Simulation summary

r2SCAN molecular dynamics run on Si0.5Ge0.5(100)-(2×1), with one Cl on each dimer atom, one impact of a neutral 50 eV Ar atom, incident at 75° from the normal, on a line that passes 1.96 Å from Cl 2.0 Å above the top and 1.78 Å from Cl 1.9 Å above the top, slab at 0 K, depths below the host's highest atom, negative above it (remark: one trajectory, not a mean) finished: depth z of the projectile 25.9 fs into the simulation = -4.47 Å, depth z of the projectile 30.1 fs into the simulation = -4.30 Å, depth z of the projectile 39.4 fs into the simulation = -3.98 Å, depth z of the projectile 51.4 fs into the simulation = -3.76 Å, depth z of the projectile 81.6 fs into the simulation = -3.74 Å, depth z of the projectile 112 fs into the simulation = -4.37 Å
r2SCAN molecular dynamics run on Si(100)-(2×1) surface with all dimers doubly occupied by F (one per dimer atom), one impact of a neutral 25 eV F atom, along the normal, straight-in line passing 1.31 Å from Si (z = −2.5 Å) and 0.63 Å from Si (z = −3.9 Å), z from the top, slab at 0 K, depth convention positive below the host's highest atom (remark: the slab is thin for this impact; one trajectory, not a mean) finished: depth z of the projectile 0.6 fs into the simulation = -3.48 Å, depth z of the projectile 4.5 fs into the simulation = -2.85 Å, depth z of the projectile 8.4 fs into the simulation = -2.22 Å, depth z of the projectile 12.4 fs into the simulation = -1.59 Å, depth z of the projectile 16.3 fs into the simulation = -0.96 Å, depth z of the projectile 20.1 fs into the simulation = -0.33 Å